First-principles data

polar orthorhombic (Pca21) ZrO2 with Sn on 18.8% of the cation sites, stress-free, one quasi-random Zr26Sn6O64 cell, uniform polarization reversal with the polar and spacer layers swapping roles / r²SCAN+rVV10 / cell volume per cation at the saddle point: 35.95 Å3 / computed bandgap energy (at the transition state): 4.51 eV
amorphous InGaZnO4, O atom (bonded to 2 Ga and 1 Zn; 3.46 Å from the defect) at an O vacancy (charge 0; the missing O was bonded to 1 Ga and 2 Zn; nearest metals Zn at 1.6 Å, Ga at 1.7 Å, Zn at 1.8 Å, Zn at 2.7 Å and Zn at 3.3 Å) / LAK on r²SCAN geometries (remark: such values missed their lab check; a learned potential made the glass) / electric quadrupole coupling constant C_Q of the O-17 nucleus: 4.40 MHz
gas-phase reaction GaCl(NMe2)2 → GaCl(NMe2) + NMe2 / ωB97M-V//PBE0-D3(BJ) (remark: not checked against measurements) / ΔH_diss(298 K) of the bond: 303.7 kJ mol⁻¹ / Δ_rG (298 K, 1 bar): 246 kJ mol⁻¹ / Δ_rG (500 K, 1 bar): 207 kJ mol⁻¹ / Δ_rG (700 K, 1 bar): 168 kJ mol⁻¹
COH adsorbed on the Pt (111) facet / rev-vdW-DF2 / shortest adsorbate-to-substrate C–Pt bond distance: 1.99 Å / internal C-O bond length of the adsorbate: 1.33 Å / internal O-H bond length of the adsorbate: 0.98 Å